r2SCAN+rVV10 predicts that the etch step *NH + HCl(g) → Cl (on 1 Ga) + *NH-H (HCl splitting its H-Cl bond) on GaN(10-10) with each topmost Ga capped by one NH2 and each topmost N by one H (lateral cell size: 0.99 nm²) (remark: charges from the smooth valence density) has a total Bader charge of the atoms that came from the gas (with the products adsorbed) of -0.29 e.
LAK on r2SCAN geometries predicts that a Ga atom (neighbours O at 1.89, 1.89, 1.90, 1.95 and 2.14 Å; nearest metal Ga at 2.87 Å; 4.27 Å from the defect) at an O vacancy holding one H (charge 0; as H on metal; the missing O was bonded to 3 Ga; nearest metals Ga at 1.6 Å, Ga at 1.8 Å, Ga at 2.0 Å, Ga at 3.2 Å and Ga at 3.4 Å) in amorphous-phase Ga2O3 (remark: a learned potential made the glass; this form is never the stable one in HSE06) has a net s spin on the atom (in its PAW sphere) of 0.004 electrons, a net p spin on the atom (in its PAW sphere) of 0.004 electrons and a net d spin on the atom (in its PAW sphere) of 0.001 electrons.
As measured, Mo (bcc, Im-3m) has a mean surface energy of 2.2 J/m². RPBE on rescaled PBEsol geometries gives Mo (750) in Im-3m (unreconstructed (110) vicinal) (remark: not checked against measurements) a surface energy of 2.83 J/m2.
RPBE gives the Al adatom on Al/Ru-terminated Os2Al3-type Ru2Al3(103) (ideal cut, lowest-energy termination) (remark: not checked against measurements; uses lower magnetic states in which it wasn't relaxed) an effective formation energy (against the bulk, stoichiometric crystal at 300 °C) of 0.35 eV.
a mean-field microkinetic model on rev-vdW-DF2 (worse than guessing on published processes) predicts that thermal ALD of RuAl on Al-terminated RuAl(100) from RuF5, then Al(CH3)3, then H2 (doses: 10 Pa for 2 s then 100 Pa for 10 s then 100 Pa for 10 s, with 5 s purges) (remark: this model missed its lab check; saturation is unsure, as dense layers rebuild the surface; by-products leave only because the model's crowding weakens their binding; self-limited growth, with solid C favoured; the amount may depend on the film's assumed reach; not yet steady) has a net Al growth per cycle (300 °C) of 3.2 atoms/nm² and a net Ru growth per cycle (300 °C) of 2.3 atoms/nm².
r2SCAN predicts that InP in F-43m (under [221] uniaxial tensile stress) has a transverse strain (along [1-10], at 15% tensile strain) of -0.2 %, a transverse strain (along [1-10], at 17.5% tensile strain) of -0.1 %, a transverse strain (along [1-10], at 20% tensile strain) of 0.1 % and a transverse strain (along [1-10], at 22.5% tensile strain) of 0.2 %.
harmonic transition-state theory on optB88-vdW//rev-vdW-DF2 gives the dissociation of adsorbed CH3NH into adsorbed CH3 and NH on the Si-terminated C54 TiSi2(111) surface (remark: the same calculation in rev-vdW-DF2 missed its lab check on barriers) a log10 of the forward rate constant in s⁻¹ (200 °C) of -4.6, a log10 of the forward rate constant in s⁻¹ (300 °C) of -1.4 and a log10 of the forward rate constant in s⁻¹ (400 °C) of 0.9.
HSE06+D3(BJ)//r2SCAN+rVV10 gives 4-atom Ta cluster on the clean buckled-dimer Si(100)-p(2×2) surface (putative global minimum, unreacted with the surface) (remark: the same calculation in r2SCAN+rVV10 missed its lab check; may include a change of the surface itself; an atom lies within the surface; the program warned about an electronic state; the flat form isn't level) a binding energy per atom against isolated adatoms (positive if bound) of 0.66 eV.